DFT results

formula  symmetry  system  theory  remark  result
ZnEt2 adsorbed on GaN(0001), with H on three in four of the top Ga atoms  -  coverage 0.95 × 10¹⁴ cm⁻², molecular state  ωB97M-V//r2SCAN+rVV10  not checked against measurements; partly dissociated, with a bond stretched by over 18%; the slab has an unscreened polarization field; at best metastable, as a reacted form is lower in r2SCAN+rVV10; a bond of the surface opens  E_ads (negative for stable adsorption) -1.63 eV
non-crystalline In–Ga–Zn oxide with [In]:[Ga]:[Zn] = 2:1:2  -  O atom (bonded to 2 In, 1 Ga and 1 Zn at 1.82 to 2.53 Å), defect-free, melt-quenched sample 5  r2SCAN with semicore states  such values missed their lab check; a learned potential made the glass  ¹⁷O NMR quadrupolar coupling parameter C_Q 2.84 MHz
Zr  P63/mmc  Pd migration by the interstitial mechanism  PBEsol on r2SCAN geometries  the same calculation in r2SCAN missed its lab check  height of the highest saddle point above the substitutional configuration of the diffusing atom 1.63 eV
monoclinic zirconium(IV) oxide  -  As incorporated on the O sublattice, O site with 4 Zr ligands, mean bond length 2.21 Å, net spin moment 1 μB when the charge is +4 and 0 μB when it is +3  DD-r2SCAN  it has rearranged away from the named sites; one charge is never the lowest (negative U)  mass-weighted atomic displacement between the relaxed +4 and +3 charge states 1.99 amu^½ Å; largest single-atom relaxation between charge states +4 and +3 0.10 Å
Aurivillius-phase strontium bismuth tantalum oxide  Cmc2₁, No. 36  Pd interstitial defect  DD-RSH-CAM  a further charge may be stable; a lower state may be missing; this method missed its lab check  max. stable charge state q 4 e; lowest charge state that is stable 0.00 e
hydroxylated α-cristobalite SiO₂(101) (single silanols, 4.9 OH/nm²)  -  band of the Si-O stretch of OH bonded to Si (mixed with the rock of CH3 bonded to C; motion of the slab's own bonds; the higher in wavenumber of 2 such; 2 modes per cell) at the reacting site after the step O-SiMe3* + ZnEt2 → O-ZnEt* + SiMe3Et (earlier: SiMe3(NMe2) binds at O-H and loses NMe2 as HNMe2), cell covering 1.6 square nanometres  DFT (PBEsol)  not checked against measurements; the product may have lower forms  IR intensity per cell with the field normal to the surface 26 km/mol
non-crystalline In–Ga–Zn oxide with [In]:[Ga]:[Zn] = 2:1:3  -  O atom (bonded to 1 In, 1 Ga and 1 Zn; 3.34 Å from the defect) at an O vacancy (charge +2; the missing O was bonded to 2 In and 2 Zn; nearest metals In at 2.4 Å, In at 2.4 Å, Zn at 2.6 Å, Zn at 3.4 Å and Zn at 3.5 Å)  r2SCAN meta-GGA  not checked against measurements; a learned potential made the glass; without the cell's charged background, about 0.2 eV higher per unit of positive charge; with the core hole its sign may differ  initial-state O 1s core-level shift (CLS) from the mean O binding energy in the defect-free film -0.09 eV; initial-state O 1s core-level binding energy shift relative to the same atom in the defect-free structure -0.01 eV
non-crystalline In-Zn oxide of metal composition In:Zn = 2:1  -  Zn atom (bonded to 5 O; 3.99 Å from the defect) at an O vacancy (charge 0; the missing O was bonded to 3 In; nearest metals In at 1.6 Å, In at 2.0 Å, In at 2.4 Å, Zn at 3.1 Å and In at 3.5 Å)  LAK on r2SCAN geometries  such values missed their lab check; a learned potential made the glass  nuclear quadrupole coupling constant C_Q of ⁶⁷Zn -15.9 MHz
InGaZnO₄ with an amorphous structure  -  Ga atom (bonded to 4 O; 3.19 Å from the defect) at an O vacancy (charge +2; the missing O was bonded to 1 In, 1 Ga and 2 Zn; nearest metals Zn at 1.9 Å, Ga at 2.0 Å, Zn at 2.4 Å, In at 2.5 Å and Ga at 3.2 Å)  LAK on r2SCAN geometries  such values missed their lab check; a learned potential made the glass  ⁷¹Ga C_Q 10.3 MHz
C₆H₆-precovered Mo(110) (1.7 C₆H₆ per nm²) with adsorbed N₂  -  1.75 nm² of surface per periodic cell  r2SCAN+rVV10//rev-vdW-DF2  the same calculation in rev-vdW-DF2 missed its lab check on clean surfaces; the clean surface's cell may differ in width  adsorption energy penalty vs. the clean surface (positive = weaker binding) -0.05 eV
cubic boron nitride  F-43m, No. 216  complex formed by Si incorporated on the B sublattice and a N vacancy, charge 0, spin 1, about C3v symmetry, nucleus: N with 4 B at 1.54 to 1.57 Å, 2.8 Å from the atom with the most spin, mean of 6 alike  r2SCAN on HSE06 geometries  in a test radical the isotropic part was over 25% off the all-electron value  ¹⁴N isotropic hyperfine coupling constant 6.64 MHz; dipolar hyperfine coupling T of ¹⁴N (A∥ = A_iso + 2T) 1.25 MHz
TaCl₅* on Al₃Ta(110) (Al-terminated) with 17.2 H per nm² pre-adsorbed  -  1.4 nm² of surface per periodic cell  rev-vdW-DF2  this method missed its lab check on clean surfaces; the surface itself rearranges; it may split as it lands; the search may have missed a lower arrangement of the layer; may include a further rebuilding of the surface; it binds differently on the clean surface  adsorption energy penalty vs. the clean surface (positive = weaker binding) 0.72 eV
orthorhombic antipolar polymorph of Hf₀.₅Zr₀.₅O₂ with Pbca symmetry  -  in-plane cell vectors of the polar phase's (011) plane scaled by 0% biaxial strain, own orientation of lowest energy, one special quasi-random Hf₁₆Zr₁₆O₆₄ cell  DFT (PBEsol)  not checked against measurements  short lattice constant of the pseudocubic cell 5.008 Å; pseudocubic lattice parameter b_pc, with a_pc ≤ b_pc ≤ c_pc 5.061 Å; largest pseudocubic lattice parameter 5.242 Å
TiN(111) with a complete O monolayer at the would-be N positions and 1/3 ML of H bound to O  -  C atom (in C2H5Zn; bonded to 3 H and C) of the adsorbed product of the step O-H* + ZnEt2 → O-ZnEt* + C2H6, adsorbate coverage of 1.08 per nm²  r2SCAN ΔSCF on r2SCAN+rVV10 geometries  not checked against measurements; an idealized termination; the product may have lower forms  initial-state part of the C 1s shift (relative to C bonded to 3 H and C in gaseous ZnEt2, after adding the adsorbate-free surface's work function) 0.01 eV
pristine Ir(111) slab  -  band of the antisymmetric C-H stretch of CH2 bonded to C and Ir (one mode per cell) at the reacting site after the step ZnEt2 → ZnEt* + Et*, cell covering 1.0 square nanometres  DFT (PBEsol)  such values missed their lab check in r2SCAN+rVV10; the product may have lower forms  harmonic frequency 2995 1/cm
monoclinic (P21/c) Hf0.5Zr0.5O2 with S on 1.56% of the anion sites  -  stress-free, one quasi-random Hf16Zr16O63S cell  DFT (PBEsol)  not checked against measurements  energy referenced to the polar Pca21 structure -57.1 meV per formula unit
amorphous GeSe2  -  one HCl molecule, at one cell's lowest site, centred 3.3 Å from the nearest atom of the undisturbed glass, closest contact H to Se 2.26 Å, at rest  r2SCAN+rVV10  a learned potential made the glass  highest harmonic eigenfrequency of the guest with the glass immobilised 2320 1/cm; 2nd largest harmonic wavenumber of the guest species with the host immobilized 490 1/cm; 3rd highest harmonic frequency of the guest (host atoms fixed) 470 1/cm; ω_harm of the guest (4th highest mode, fixed host) 100 1/cm; ω_harm of the guest (5th highest mode, fixed host) 70 1/cm; ω_harm of the guest (6th highest mode, fixed host) 50 1/cm
the aqueous cleavage of the Ge-H bond of Ge(GeH3)3-H (a cluster model of germanium) by water (helped by H3PO4)  -  3 further explicit waters, etchant at 1 mol/L, direct path with no adduct  ωB97M-V/C-PCM//B3LYP-D4  this method missed its lab check; ωB97M-V's barriers for Ge and SiGe are far above those from measured etch rates  Gibbs free energy of activation ΔG‡ at 25 °C for the greatest climb from the reactants or any previously reached minimum 174.3 kJ/mol; common logarithm of the transition-state theory (TST) rate per bond per second in 1 molar etchant at 25 °C -17.7
tetragonal rutile tin(IV) oxide  -  Ni incorporated on the Sn sublattice, overall spin moment 0 μB when the defect charge is 0, 1 μB when it is -1, metastable arrangement when it is -1  r2SCAN meta-GGA  such barriers missed their lab check, and real ones can be far lower  classical activation energy for electron capture at charge 0, from the CC diagram 0.00 eV; Marcus-theory energy barrier to electron capture, initial charge 0 0.00 eV; E_b,p (classical, CC diagram, q = -1 before capture) 0.04 eV; hole capture barrier from Marcus theory (initial charge state -1) 0.03 eV
OH-terminated α-Al₂O₃(0001) with 15.3 bridging OH nm⁻²  -  band of the bend of OH bonded to two Al (2 modes per cell) at the reacting site after the step O-H* + O-SiMe2(NMe2)* → (O)2SiMe2* + HNMe2 (earlier: SiMe2(NMe2)2 binds at O-H and loses NMe2 as HNMe2), cell covering 1.4 square nanometres  r2SCAN+rVV10  not checked against measurements; the product may have lower forms; less sure, as it couples to atoms that were held  IR intensity per cell with the field normal to the surface 2.3 km/mol
N₂O on the 0.5 ML threefold-O (2×1) precovered W(110) surface  -  coverage 0.88 per nm², reacted: split into N2 (on W) and O (on W), 1 N-O bond opened  vdW-DF2  not checked against measurements; other products may be lower  reaction energy for chemisorption from the gas, with reaction at the surface (negative = exothermic) -4.43 eV
otherwise H-covered In0.25Ga0.75N(0001)  -  reaction Mg(C5H5)2(g) + NH2* → NH(MgC5H5)* + C5H6(g) (exchange with a surface group; the two bonds swap partners) at a surface Ga atom, H on three top atoms in four, a neighbouring Ga bears H, 1.11 nm² cell  RPBE//r2SCAN+rVV10  not checked against measurements; a barrierless path may exist; a higher saddle may lie on the way; one random arrangement of the alloy; the saddle covers only a later part of the step; the saddle covers only part of the step  reverse activation energy from an intermediate 0.88 eV
pristine (111) facet of Au  -  ordered monolayer of the carboxylic acid C13H10O2 (R-COOH → RCOO* + ½ H2, R = biphenyl-4-yl), molecules packed at 3.43 per nm², 1 to a cell  rev-vdW-DF2  not checked against measurements; without the herringbone reconstruction  energy of reaction per attached molecule starting from the unfunctionalised substrate and the gas (negative if downhill) -0.29 eV; monolayer formation energy per unit area from the uncoated surface and the gas (negative if favourable) -1.0 eV/nm²; WF of the uncoated surface 5.47 eV
Al(CH₃)₃* on Al₃Ti(110) (Al-terminated) with 6.4 I per nm² pre-adsorbed  -  1.4 nm² of surface per periodic cell  optB88-vdW//rev-vdW-DF2  the same calculation in rev-vdW-DF2 missed its lab check on clean surfaces; an adsorbed state may be short-lived; the layer has a lower arrangement that the search missed; it binds differently on the clean surface  adsorption energy penalty vs. the clean surface (positive = weaker binding) 0.26 eV